Computed values

Formula & Space group & Theory & Remark & Magnetic moment [μB/atom] \\
\hline
Au2Mg & #63 & r2SCAN & - & 0.00 \\
LaPd3P2 & C2/m & r2SCAN & - & 0.00 \\
O4SnZr & #15 & r2SCAN+rVV10 & - & 0.00 \\
Mn16Rh15AgSi16 & Cm & r2SCAN & - & 1.27 \\
Ac3N2 & #166 & r2SCAN+D4 & - & 0.00 \\
IrNd3 & #62 & r2SCAN+rVV10 & 4f moments left out & 0.08 \\
BC2Y2 & #139 & r2SCAN+rVV10 & - & 0.00 \\
GeSc4Te3 & #221 & r2SCAN+rVV10 & - & 0.00 \\
CuSn2Y & #129 & r2SCAN & - & 0.00 \\
B31CuN32 & #44 & r2SCAN+rVV10 & - & 0.00 \\
AlCo2Sn & #225 & r2SCAN & - & 0.36 \\
Ga2Mg3Se6 & #5 & r2SCAN+rVV10 & - & 0.00 \\
Ir4Mn & #87 & r2SCAN & - & 0.00 \\
Co15Ge16Mg16Mn & #121 & r2SCAN & the magnetic order is undecided & 0.04 \\
Ba15Zr4Ti12GeO48 & Cm & HSE06 & - & 0.00 \\
Cd2HgMgTe4 & #82 & r2SCAN+rVV10 & - & 0.00 \\